formula; space group; case; functional; electron work function [eV]; experimental value
orthorhombic ZrNiAl₂ (130); Cmcm; non-spin-polarized; r2SCAN+rVV10; 4.1; -
D03 TaW₃ (110); -; -; r2SCAN; 4.8; -
cubic PtZn₃ (110); Pm3̄m; -; r2SCAN; 4.7; -
tetragonal SiP (silicon monophosphide); P4₂/m; (120) surface plane; r2SCAN; 4.1; -
tetragonal Dy₃ZrNi₄B₁₆ (111); I4̄m2; non-spin-polarized; r2SCAN; 4.3; -
ScMn2Co4Ga; P4/mmm; (111) surface; r2SCAN; 4.0; -
orthorhombic MnNi₂Ge₃ (120); Pnma; -; r2SCAN; 4.5; -
Mn5FeAs4; C2/m; (100) surface; r2SCAN; 4.7; -
monoclinic HfTi₂Nb₄Mo (512); C2/m; -; r2SCAN; 4.4; -
tetragonal YCo₂B₂ (116); I4/mmm; non-spin-polarized; PBEsol; 3.7; -
monoclinic Cu₈Al₂Si (010); C2/m; -; r2SCAN; 4.7; -
Y7In3N2; Cmmm; (010) surface; r2SCAN; 3.2; -
monoclinic Tm₅S₇ (311̄); C2/m; -; r2SCAN+rVV10; 2.9; -
YTcRu; Imma; (211) surface; r2SCAN; 3.5; -
rhombohedral Ag₂Te₃ (011̄5); R3̄m; -; r2SCAN+rVV10; 5.1; -
monoclinic YC (yttrium monocarbide); C2/m; (403̄) surface plane; r2SCAN+rVV10; 3.2; -
orthorhombic AuZn₂ (201); Pnma; -; r2SCAN; 4.3; -
orthorhombic PtTiO₄ (010); Cmmm; -; r2SCAN; 6.4; -
hexagonal CrB₂ (chromium diboride); P6₃/mmc; (101̄2) surface plane; r2SCAN; 4.6; CrB2 (P6/mmm): work function = 3.36 eV (thermionic constant term, thermionic emission)
SmNiH3; Cmcm; (131) surface; r2SCAN; 3.1; -
rhombohedral V₃C₂H (011̄8); R3̄m; -; PBEsol; 3.9; -
tetragonal Al₂Ge₇Se (001); I4̄m2; -; r2SCAN+rVV10; 4.7; -
orthorhombic La₄Al₄Ge₆Si₁₂O₁₃ (001); Immm; -; r2SCAN; 5.7; -
CsAu2Cd2; I4/mmm; (103) surface; r2SCAN+rVV10; 3.2; -